Simulation summary

| crystal | symmetry | method | remark | result |
|---|---|---|---|---|
| tetragonal intermetallic Sc₅RhAg₄ | #123 | DFT-PBEsol | - | elastic constant C44 46.83 GPa; VRH Poisson's ratio 0.356; longitudinal sound velocity vl (polycrystalline) 4.629 km s⁻¹; isotropic aggregate VS 2.190 km s⁻¹; Debye temperature from elastic constants 276.5 K |
| tetragonal intermetallic Ru₂AuAl₃ | #123 | SevenNet-0 (machine-learned potential) | - | elastic constant C44 25.32 GPa; VRH Poisson's ratio 0.379; longitudinal sound velocity vl (polycrystalline) 4.451 km s⁻¹; isotropic aggregate VS 1.966 km s⁻¹; Debye temperature from elastic constants 271.6 K |
| rhombohedral intermetallic La₂Ir₃Hg | #166 | PET-MAD-S 1.6 (machine-learned potential) | - | elastic constant C44 26.75 GPa; highest zone-center phonon frequency of the computed cell 197.5 1/cm; VRH Poisson's ratio 0.371; longitudinal sound velocity vl (polycrystalline) 3.619 km s⁻¹; isotropic aggregate VS 1.640 km s⁻¹; Debye temperature from elastic constants 202.1 K |
| tetragonal intermetallic Nb₄Mo₃Cr | #123 | MACE-MPA-0 (machine-learned potential) | - | elastic constant C44 30.31 GPa; VRH Poisson's ratio 0.384; longitudinal sound velocity vl (polycrystalline) 6.052 km s⁻¹; isotropic aggregate VS 2.630 km s⁻¹; Debye temperature from elastic constants 347.7 K |
| rhombohedral copper aluminum telluride Cu₃Al₂Te₆ | #146 | PET-OMat-S (machine-learned potential) | - | elastic constant C44 8.54 GPa; highest zone-center phonon frequency of the computed cell 299.8 1/cm; VRH Poisson's ratio 0.355; longitudinal sound velocity vl (polycrystalline) 2.922 km s⁻¹; isotropic aggregate VS 1.384 km s⁻¹; Debye temperature from elastic constants 151.9 K |
| Mg2YCu2Ge2 | R-3m | MACE-MPA-0 (machine-learned potential) | - | elastic constant C44 44.46 GPa; VRH Poisson's ratio 0.224; longitudinal sound velocity vl (polycrystalline) 5.024 km s⁻¹; isotropic aggregate VS 2.995 km s⁻¹; Debye temperature from elastic constants 373.8 K |
| trigonal magnesium lead fluoride Mg₂PbF₆ | #162 | SevenNet-0+D3(BJ) (machine-learned potential) | - | elastic constant C44 34.31 GPa; VRH Poisson's ratio 0.295; longitudinal sound velocity vl (polycrystalline) 4.400 km s⁻¹; isotropic aggregate VS 2.373 km s⁻¹; Debye temperature from elastic constants 326.3 K |
| orthorhombic intermetallic GdTi₂Ir₂ | #69 | SevenNet-0 (machine-learned potential) | doubtful: it relaxed to a cell whose proportions differ from the given one's by over 8% | elastic constant C44 42.67 GPa; VRH Poisson's ratio 0.391; longitudinal sound velocity vl (polycrystalline) 4.184 km s⁻¹; isotropic aggregate VS 1.774 km s⁻¹; Debye temperature from elastic constants 222.5 K |
| rhombohedral magnesium cadmium mercury telluride MgCdHg₂Te₄ | #160 | DFT-PBEsol | - | elastic constant C44 11.34 GPa; VRH Poisson's ratio 0.352; longitudinal sound velocity vl (polycrystalline) 3.007 km s⁻¹; isotropic aggregate VS 1.438 km s⁻¹; Debye temperature from elastic constants 148.4 K |
| tetragonal intermetallic Sc₃RuPt₂ | #123 | PET-OMAD-S (machine-learned potential) | - | elastic constant C44 60.13 GPa; VRH Poisson's ratio 0.327; longitudinal sound velocity vl (polycrystalline) 4.549 km s⁻¹; isotropic aggregate VS 2.307 km s⁻¹; Debye temperature from elastic constants 301.1 K |
| tetragonal intermetallic PdNiCu₄ | #123 | PET-OMat-S (machine-learned potential) | - | elastic constant C44 97.78 GPa; VRH Poisson's ratio 0.358; longitudinal sound velocity vl (polycrystalline) 4.868 km s⁻¹; isotropic aggregate VS 2.291 km s⁻¹; Debye temperature from elastic constants 333.3 K |
| cubic aluminum orthovanadate (AlVO₄) | #216 | DFT-PBEsol | - | elastic constant C44 31.66 GPa; VRH Poisson's ratio 0.394 |